[HSEsol] tetragonal Ca3GaN3 [P4/mmm]: c33 = 155.7 GPa, c44 = 27.21 GPa, VRH Poisson's ratio = 0.277, longitudinal sound velocity vl (polycrystalline) = 6.255 km s⁻¹, polycrystalline transverse sound velocity = 3.472 km s⁻¹, θD^el = 457.3 K
[r2SCAN] tetragonal Hf3TiPd2 [P4mm]: volumetric mass density = 11.94 g/cm³, ⟨dNN⟩ = 2.831 Å, a = 3.223 Å, c-axis length = 10.66 Å, average Ti-site bond length (14 nearest neighbors) = 3.033 Å